Compound  Symmetry  Case  Functional  Remark  Energy of formation [eV]
tetragonal Cu₂AgPd₃  P4/mmm, no. 123  neutral silver-on-copper antisite defect, 24-atom supercell, referenced to the pure elements  r2SCAN+SOC  -  0.5
Sr2MgAu3Al4  P-4m2  neutral Au-on-Al antisite (site 2 of 3), 30-atom cell, from the pure elements  PET-OMAD-S (machine-learned potential)  -  0.6
tetragonal Y₂La₉Ca  P4/mmm, no. 123  neutral lanthanum vacancy (site 4 of 4), 24-atom supercell, referenced to the pure elements  WC  doubtful: it includes the strain energy of another functional's geometry  2.3
monoclinic CoRuMg₂Sb₂  C2/c, no. 15  neutral ruthenium-on-antimony antisite defect, 24-atom supercell, referenced to the pure elements  HSE  doubtful: it includes the strain energy of another functional's geometry  1.6